formula; system; method; remark; principal ¹¹⁵In hyperfine coupling constant of smallest magnitude [MHz]; indium-115 hyperfine tensor eigenvalue with the second-largest absolute value [MHz]; largest-magnitude principal value of the ¹¹⁵In hyperfine tensor [MHz]
cubic diindium trioxide; In-site Pd, charge 0, spin 1/2, on the In site with 6 O at a mean 2.18 Å, about Ci symmetry, nucleus: In with 6 O at 2.13 to 2.23 Å, 3.32 Å from the atom with the most spin, mean of 2 alike; HSE06; "rough, as it's sensitive to the k-mesh; the isotropic part lacks core polarization"; -9.70; -10.3; -10.4